Simulation summary

AuAgBr2Cl2 (P-1) | rVV10 | mean atomic volume 26 Å³ per atom